| Crystal | Method | Remark | Result |
|---|---|---|---|
| ZrSiO4(110) covered by TiSb2(110) | r²SCAN+rVV10 with HSE06 band edges | this method failed a lab check: a barrier's change between two metals on one substrate | electron barrier 1.89 eV; hole barrier 4.60 eV |
| ScPd3(100)/LaCuOSe(102) interface | r²SCAN+rVV10 | this method failed a lab check: work of separation | work of separation 1.68 J/m² |
| AgMg(110)/CaF2(111) (fluorite type) | r²SCAN+rVV10 with HSE06 band edges | - | electron barrier 2.30 eV |
| Cs2HgO2(001)/CaGa2As2(11-20) interface | r²SCAN+rVV10 with HSE06 band edges | - | valence offset (film less substrate) -1.95 eV; conduction offset (film less substrate) 1.05 eV |
| Cr(110) on YVO4(110) (zircon structure) | r²SCAN+rVV10 | this method failed a lab check: a work of adhesion's change between two substrates | work of separation 1.85 J/m²; work of adhesion (at most twice the metal's surface energy) 1.85 J/m²; contact angle 114 degrees |
| I-42d CuInS2(101) on I-42d ZnGeP2(101), fit 2 | hybrid DFT (HSE06) | this method missed its lab check | valence offset (film less substrate) -0.29 eV; conduction offset (film less substrate) -0.97 eV |
| Cr(110)/BaAgSb(11-20) interface | r²SCAN+rVV10 | - | shortest distance across 2.67 Å; interface dipole 1.42 eV |
| amorphous SiO2/largely crystalline HfO2 with an oxide layer of 75% Rb and 25% Y | r²SCAN with HSE06's opening | a learned potential made the glass | computed slab gap 4.207 eV |
| monolayer PdS2 stacked on monolayer WSe2 | r²SCAN+rVV10 with HSE06 band edges | this method failed a lab check: barrier for holes | hole barrier from the lower sheet into the upper 0.955 eV |
| P4/mmm MnAl(001) on I-42m Cu2CdSnS4(001) | r²SCAN+rVV10 | this method failed a lab check: work of separation | work of separation 2.02 J/m² |
| monolayer PtSTe stacked on monolayer In2Se3-oct | r²SCAN+rVV10 | unreliable, as it has next to no gap | binding energy 14.71 meV/Å²; spacing 3.554 Å; interface dipole -0.358 eV |
| NiAs2 on c-BN(110) | r²SCAN with HSE06 band edges | this method failed its lab check | electron barrier 3.41 eV; hole barrier 2.37 eV |